CaRu₂P₂ (I4/mmm, tetragonal), K_Ca defect, 1 of 5 replaced
functional: r2SCAN meta-GGA
ΔE_sub: 1.97 eV

Ta4Mo2RuCo (R-3m), Ti substituting for Mo, 1 in 8
functional: MACE-MPA-0 (machine-learned potential)
ΔE_sub: 0.62 eV

Zr₂AgS₄ (Fd3̄m, cubic), Cl_S defect, 1 of 32 replaced
functional: r2SCAN-L
remark: doubtful: it includes the strain energy of another functional's geometry
ΔE_sub: 0.24 eV

PdAuSn (I4mm), Cu substituting for Au, 1 in 9
functional: HSE06 hybrid DFT
ΔE_sub: 0.03 eV